3C-SiC (F-43m), In on C's site by r2SCAN with HSE06 band edges (remark: this method missed its lab check) -> transition level above valence band (+2/+1) 1.32 eV, transition level below conduction band (+2/+1) 0.91 eV, transition level above valence band (+1/0) 1.75 eV, transition level below conduction band (+1/0) 0.48 eV
cubic Y2O3 (Ia-3), interstitial O, in its lowest form at each charge by r2SCAN meta-GGA (remark: not checked against measurements) -> transition level above valence band (+1/0) 0.09 eV, pressure coefficient of the transition level's height above the valence band (+1/0) -8 meV/GPa, pressure coefficient of the transition level's depth below the conduction band (+1/0) 35 meV/GPa
anatase (titania), Mg dopant on a Ti site (Mg_Ti) by HSE06 hybrid DFT (remark: the host's gap is unsure) -> transition level above valence band (+4/+3) 0.74 eV, transition level below conduction band (+4/+3) 2.94 eV, transition level above valence band (+3/+1) 0.74 eV, transition level below conduction band (+3/+1) 2.94 eV
triclinic hafnium zirconate (HfZrO4) (#2), Er dopant on a Hf site (Er_Hf), an ordered alloy by HSE06 hybrid DFT (remark: the host's gap may be too narrow; not checked against measurements; 4f levels left out) -> transition level above valence band (+1/-1) 0.86 eV, transition level below conduction band (+1/-1) 4.59 eV